{"compound": "Cu3SbSe4", "space_group": "I-42m, tetragonal", "system": "In_Sb, 1-in-4 replacement", "method": "r2SCAN+SOC", "density of states within about 0.4 eV of the Fermi energy [states/eV per atom]": 0.400}
{"compound": "Sc2ZnGa", "space_group": "P4/mmm, tetragonal", "system": "Si_Ga, 1-in-8 replacement", "method": "HSE", "density of states within about 0.4 eV of the Fermi energy [states/eV per atom]": 0.440}
{"compound": "Hf3Zr3CN5", "space_group": "Pmm2, orthorhombic", "system": "neutral V_N (site 5 of 5), 24-atom supercell", "method": "AM05", "density of states within about 0.4 eV of the Fermi energy [states/eV per atom]": 0.291}
{"compound": "BaMg9Al3", "space_group": "P-1, triclinic", "method": "r2SCAN+SOC", "density of states within about 0.4 eV of the Fermi energy [states/eV per atom]": 0.374}
{"compound": "Sc3Ru2Ni", "space_group": "P4/mmm, tetragonal", "system": "Zn_Ni, 1-in-4 replacement", "method": "r2SCAN+rVV10", "density of states within about 0.4 eV of the Fermi energy [states/eV per atom]": 0.468}
{"compound": "TaW2MoAs6", "space_group": "Cm", "system": "neutral W vacancy (8-fold site), 30-atom cell", "method": "GGA-PBEsol", "density of states within about 0.4 eV of the Fermi energy [states/eV per atom]": 0.442}
{"compound": "Pb2TiNbO6", "space_group": "P4/mmm, tetragonal", "method": "HSE", "density of states within about 0.4 eV of the Fermi energy [states/eV per atom]": 0.212}
{"compound": "Ca5Mg", "space_group": "P4/mmm, tetragonal", "method": "HSE12s", "density of states within about 0.4 eV of the Fermi energy [states/eV per atom]": 0.860}